the 180° DW on (010) in o-Hf0.917La0.042Ta0.042O2 (Pca21) (tetragonal pattern uninterrupted at the wall, in-register polar layers, 216-site random-alloy model, one configuration only) was studied in HSE06 on r2SCAN+rVV10 geometries (remark: not checked against measurements), where its mean barrier for the wall to move one step, held flat (with oxygen staying in its cation tetrahedron) equals 92 mJ/m². the (100) boundary between ferroelectric domains with polarizations 180° apart in tetragonal PbTi0.667Zr0.333O3 (single random configuration of 180 sites) was studied in PBEsol on r2SCAN+rVV10 geometries (remark: not checked against measurements; the walls aren't all flat; the path didn't fully converge), where its average Peierls-type barrier for one-step motion of a flat domain wall equals 50 mJ/m². Within r2SCAN+rVV10, a 180° ferroelectric domain wall lying in the (10-10) plane of wurtzite Al0.574Mg0.213Zr0.213N (IDB* (zigzag) domain wall, one random supercell of 216 sites, no configurational averaging) (remark: not checked against measurements; the path didn't fully converge) is found to have an average Peierls-type barrier for one-step motion of a flat domain wall of 230 mJ/m². a 180° ferroelectric domain wall lying in the (10-10) plane of wurtzite Ga0.750Sc0.250N (IDB* (zigzag) domain wall, one random supercell of 216 sites, no configurational averaging) was studied in HSE06 on r2SCAN+rVV10 geometries (remark: not checked against measurements; the path didn't fully converge), where its average Peierls-type barrier for one-step motion of a flat domain wall equals 382 mJ/m². Within HSE06 on r2SCAN+rVV10 geometries, the 180° DW on (010) in o-Hf0.929La0.036Ta0.036O2 (Pca21) (Pbca-type wall with reversal of the tetragonal pattern, polar layer facing polar layer, one random supercell of 168 sites) (remark: not checked against measurements; its three steps pass no Ta) is found to have a mean barrier for the wall to move one step, held flat (with oxygen crossing the cation plane) of 320 mJ/m². a 180° ferroelectric domain wall lying in the (10-10) plane of wurtzite Zn0.833Ca0.167O (IDB* (zigzag) domain wall, one random supercell of 216 sites, no configurational averaging) was studied in r2SCAN+rVV10 (remark: not checked against measurements; the path didn't fully converge), where its average Peierls-type barrier for one-step motion of a flat domain wall equals 207 mJ/m².